formula  symmetry  case  method  remark  result  experiment
δ-tungsten mononitride  P-6m2, No. 187  -  SCAN  -  DOS near EF (about ±0.2 eV) 0.461 states/eV per atom; Fermi-surface average of vF 7.732 10⁵ m/s  -
rhombohedral Pb₂Bi₂Te₅  R3m, No. 160  -  PBEsol0  doubtful: the step to a band edge, which was taken from another method's bands, may not hold here  calculated minimum direct energy gap 0.622 eV  -
monoclinic InGaSeTe  Cm, No. 8  -  DFT-HSE06  -  calculated minimum direct energy gap 1.048 eV  -
monoclinic Al₂SiO₅  C2/c, No. 15  -  DFT (LDA)  doubtful: it includes the strain energy of another functional's geometry  formation energy per atom -3.30 eV atom⁻¹  Al2SiO5 (phase not stated): formation enthalpy -619.5 kcal/mol (298 K)
Ga2AlInS6  Cm  -  DFT-PBE  -  mean first-shell distance ⟨R⟩ for the S site 2.408 Å  -
IrNi2Si6  P-3m1  -  SevenNet-0 (machine-learned potential)  -  G_Hill 8.75 GPa; polycrystalline Young's modulus (Hill) 25.78 GPa; C11 166.8 GPa; C12 159.5 GPa; C13 147.2 GPa; C33 224.4 GPa  -
monoclinic PtNiGe₂  P2₁/m, No. 11  -0.5% biaxial strain parallel to (001)  SCAN  -  volume per atom 14.5 Å3/atom  -
trigonal ScCu₂GaO₄  P312, No. 149  -1.5% biaxial strain parallel to (0001)  DFT-PBEsol  -  hole effective mass (harmonic mean over directions) 3.147 m0; strain energy 4.471 meV atom⁻¹; mean in-plane stress σ∥ (positive = tensile) -3.797 GPa  -